DFT results

| Formula | Space group | Method | Fe 3d partial density of states at the Fermi level per eV per Fe atom | Pt 5d partial density of states at the Fermi level per eV per Pt atom |
|---|---|---|---|---|
| FePt3 | Pmmn | DFT-r2SCAN | 0.29 | 0.65 |